Computed values

eringaite (Ca3Sc2Si3O12)
functional: r²SCAN
electronic part of the relative permittivity at the r²SCAN level: 3.33

Si(CN2)2 (Pn-3m)
functional: r²SCAN
electronic part of the relative permittivity at the r²SCAN level: 2.47

Cu3SiO3 (P21)
functional: r²SCAN
enthalpy of formation: -1.4 eV/atom

Ag3(SeO4)F (P-43m)
functional: HSE
calculated smallest direct gap: 2.93 eV
calculated E_gap with SO coupling: 1.95 eV

Ti4SiN3 (10-10) (P63/mmc)
functional: r²SCAN
work function φ: 3.2 eV

VCoAl2 (P4/mmm), double counting: fixed, bands: pbesol, kelvin: 600
functional: PBEsol+DMFT at 600 K with a fixed double counting, paramagnetic
band gap of the paramagnetic state from DMFT: 0.0 eV
DMFT mass renormalization: 1.39
Sommerfeld constant per formula unit calculated within DMFT: 6.9 mJ/(mol K²)
max. long-lived local moment mz (DMFT, PM phase): 0.27 μB
highest DMFT-calculated instantaneous local moment along the quantization axis: 1.88 μB

Sr3O(O2)3 (P63/mcm)
functional: r²SCAN
mass per unit volume: 4.07 g cm⁻³
E_hull (compound itself excluded from the hull): 129 meV/atom
cohesive energy (E_coh): 4.29 eV/atom
total density of states (TDOS) at EF: 0.30 per eV per atom

Cr2ZnGe (I4/mmm)
functional: r²SCAN
maximum magnetic moment on an individual atom: 3.05 μB
μ0M: 0.00 T
spin polarization ratio at the Fermi energy (absolute value): 0.00 %

BeMn2F6 (Pnma)
functional: r²SCAN+U
shear modulus G: 31 GPa
E: 83 GPa

Ca5Bi6NiO12Cl6 (Pm)
functional: r²SCAN
total magnetic moment per atom: 0.0 μ_B/atom

ReFe16Al34 (I4/m)
functional: r²SCAN
maximum magnetic moment on an individual atom: 0.96 μB
μ0M: 0.00 T
spin polarization ratio at the Fermi energy (absolute value): 0.00 %
energy change from FM to the most stable non-FM ordering: -16 meV per magnetic atom

Mg2IrO4 (Imma)
functional: r²SCAN
enthalpy of formation: -2.0 eV/atom

LaHfNbO5 (Pbca)
functional: r²SCAN
mean atomic volume: 13 Å³ per atom

monoclinic Y2O3 (C2/m), ISPIN = 1
functional: r²SCAN+U
mass per unit volume: 5.45 g cm⁻³
measured: Y2O3 (monoclinic, C2/m): density = 5.41 g/cm³ (theoretical (X-ray) density)

KNaMoO4 (010) (Pnma)
functional: r²SCAN
surface energy per unit area: 0.3 J/m2

Cu6Sn (P312)
functional: r²SCAN
mass per unit volume: 8.69 g cm⁻³
E_hull (compound itself excluded from the hull): 30 meV/atom
cohesive energy (E_coh): 3.77 eV/atom
total density of states (TDOS) at EF: 0.29 per eV per atom

Co2VO4 (Pmn21)
functional: r²SCAN+U
mean atomic volume: 11 Å³ per atom

YMnC2 (Amm2)
functional: GGA-PBEsol
enthalpy of formation: -0.3 eV/atom

Mn4Fe3Se8 (P-3m1), double counting: fixed, bands: pbesol, kelvin: 600
functional: PBEsol+DMFT at 600 K with a fixed double counting
relative DMFT spectral weight of the magnetic ions at the poorer gap edge (taken as 0 for no gap or a gap set by a wide band): 0.00 %
DMFT lasting moment m averaged over the Mn sites: 4.13 μB

La2Tc3O9 (Imma)
functional: HSE
enthalpy of formation: -2.3 eV/atom

TaSiO4 (P21)
functional: r²SCAN
total magnetic moment per atom: 0.0 μ_B/atom

Al(AsF6)F2 (C2/m)
functional: HSE
calculated smallest direct gap: 7.46 eV
calculated E_gap with SO coupling: 7.46 eV

BaV6O16 (P-1)
functional: r²SCAN+U
mean atomic volume: 15 Å³ per atom

ZnSi2Bi2 (P1)
functional: r²SCAN+rVV10
mean atomic volume: 25 Å³ per atom